Calculated properties

| Crystal | Space group | Case | Functional | E_vac − EF [eV] |
|---|---|---|---|---|
| (201) ErZr2TaRu4 surface | P4/mmm | - | r2SCAN meta-GGA | 3.43 |
| Ni6Si2B | P-62m | (20-21) surface, no spin | r2SCAN meta-GGA | 4.93 |
| (10-17) Ta2C surface | R-3m | - | r2SCAN+D4 | 3.86 |
| (023) YSc2O4 surface | Cmcm | - | r2SCAN meta-GGA | 3.53 |
| (310) Mg3GaO surface | Pm-3m | - | DFT (PBEsol) | 3.43 |
| Ti4SiN3 | P-3m1 | (10-12) surface | r2SCAN meta-GGA | 3.29 |
| (20-21) BaPt3Zn2 surface | P6/mmm | - | r2SCAN meta-GGA | 3.50 |
| (310) MgAuZn2 surface | F-43m | - | r2SCAN meta-GGA | 4.13 |
| (311) cubic Laves phase TaCr2 surface | - | nonmagnetic calculation | DFT-LDA | 4.58 |
| (10-17) SrErS2 surface | R-3m | - | r2SCAN meta-GGA | 2.61 |
| (110) Li3InSn2 surface | Cmcm | - | r2SCAN+rVV10 | 3.57 |
| (110) TiW surface | Fd-3m | - | DFT (PBEsol) | 4.58 |
| (211) C15 TaV2 surface | Fd-3m | - | r2SCAN+rVV10 | 4.12 |
| (10-17) ilmenite FeTiO3 surface | R-3 | - | r2SCAN meta-GGA | 4.37 |
| (11-22) Y3GeS2 surface | P3112 | - | r2SCAN meta-GGA | 2.99 |
| (011) Pt4HgZn3 surface | Pmmm | - | r2SCAN meta-GGA | 4.96 |
| Fe2Pd | Immm | (011) surface | r2SCAN meta-GGA | 4.16 |
| (013) Rh2Si surface | Pnma | - | r2SCAN meta-GGA | 4.84 |
| Pd5GaAs | P4/mmm | (111) surface | r2SCAN meta-GGA | 4.76 |
| Pd5Al3 | Pbam | (010) surface | r2SCAN meta-GGA | 4.39 |
| (131) Ta3W2B surface | Cmcm | - | r2SCAN meta-GGA | 4.49 |
| Mg5In6 | C2/m | (001) surface | r2SCAN meta-GGA | 3.86 |
| (001) Mg6Pd3Sn surface | P4/mmm | - | DFT (PBEsol) | 4.28 |
| (114) Cu4Au2Be2Te3 surface | P-4m2 | - | r2SCAN meta-GGA | 4.61 |
| (041) CaRhSn2 surface | Cmcm | - | r2SCAN meta-GGA | 3.68 |
| LaCu4P3 | P4/nmm | (112) surface | r2SCAN meta-GGA | 4.21 |
| Fe2Al2SiB6 | Cmmm | (131) surface | DFT (PBEsol) | 4.59 |
| (111) Ta2ZnGa5 surface | P-4m2 | - | r2SCAN meta-GGA | 4.44 |
| (150) WAlB MAB phase surface | - | - | r2SCAN meta-GGA | 4.56 |
| (31-1) Zr5Mo surface | C2/m | - | r2SCAN meta-GGA | 3.53 |
| (001) Ir3Ga4Al surface | P-4n2 | - | r2SCAN meta-GGA | 4.40 |
| (10-12) CaZn2 surface | P63/mmc | - | r2SCAN meta-GGA | 2.79 |